First-principles data

| compound | symmetry | system | theory | remark | axial hyperfine parameter b of ⁹¹Zr (defined by A∥ = a + 2b) [MHz] |
|---|---|---|---|---|---|
| monoclinic ZrO2 | P21/c | Ta on Zr's site next to a vacancy of O, charge 0, spin 1/2, on the O site with 4 Zr at a mean 2.21 Å, about C1 symmetry, nucleus: Zr with 6 O at 2.08 to 2.22 Å, 3.34 Å from the atom with the most spin | PBEsol on HSE06 geometries | hardly checked against measurements for such a metal; the isotropic part lacks core polarization | -3.37 |
| HfZrO4 | Pc | C on O's site next to Sc on Hf's site, polar orthorhombic phase, Hf and Zr in alternate (001) planes, charge +2, spin 1/2, on the O site with 1 Hf and 2 Zr at a mean 2.11 Å, about C1 symmetry, nucleus: Zr with 6 O at 2.02 to 2.35 Å and 1 C at 2.22 Å, 2.22 Å from the atom with the most spin | PBEsol on HSE06 geometries | the isotropic part lacks core polarization | -11.4 |
| monoclinic HfO₂ | - | Ti–Zr defect pair (Ti_Hf–Zr_Hf), charge -2, spin 1, about C1 symmetry, nucleus: Zr with 7 O at 1.96 to 2.31 Å, part of the defect, 3.91 Å from the atom with the most spin | PBEsol on HSE06 geometries | hardly checked against measurements for such a metal; the isotropic part lacks core polarization | 0.84 |
| quartz (SiO₂) | P3₂21, No. 154 | Al–Zr defect pair (Al_Si–Zr_Si), charge 0, spin 1/2, about C1 symmetry, nucleus: Zr with 4 O at 1.90 to 2.03 Å, part of the defect, 2.03 Å from the atom with the most spin | r2SCAN on HSE06 geometries | HSE06, which gave the structure, may spread the hole too far; the isotropic part lacks core polarization; in a test radical the isotropic part was over 25% off the all-electron value | -6.09 |
| zircon (ZrSiO₄) | - | Al–Y defect pair (Al_Si–Y_Zr), charge -1, spin 1/2, about Cs symmetry, nucleus: Zr with 8 O at 2.11 to 2.28 Å, 2.28 Å from the atom with the most spin | HSE | the isotropic part lacks core polarization | 0.40 |
| AlN | - | Zr–H defect pair (Zr_Al–Hᵢ), charge -1, spin 1/2, about Cs symmetry, nucleus: Zr with 1 H at 1.85 Å and 5 N at 2.09 to 2.81 Å, part of the defect and with the most spin | DD-PBE0 on HSE06 geometries | hardly checked against measurements for such a metal; the orbital term is left out, and may be large; the isotropic part lacks core polarization | -14.4 |